First-principles data

We ran PBEsol on SrPb2Te3 in P-3m1 and found that its directionally averaged hole effective mass (harmonic mean) is 0.231 m₀.

We ran vdW-DF3-opt1 on BaPbTiSe4 in P2_1/m (remark: doubtful) and found that its directionally averaged hole effective mass (harmonic mean) is 1.122 m₀.